r2SCAN+rVV10 gives a surface W atom (bonded to 10 W, and to 2 C and W of the adsorbate; level with the adsorbate-free surface's top heavy atom) beside the adsorbed product of the step W(CO)5* → W(CO)4* + CO* (earlier: W(CO)6 dissociates at its bond to CO) on bare W(110) surface (adsorption density 0.88 nm⁻²) (remark: the product may have lower forms) a smallest bond length d(W–W) of 2.63 Å, a longest W-W bond distance of 3.45 Å, a closest W–C contact distance to the adsorbate of 2.21 Å, a maximum W–C bond distance to the adsorbate of 2.23 Å and a W–W bond length to the adsorbate of 2.60 Å.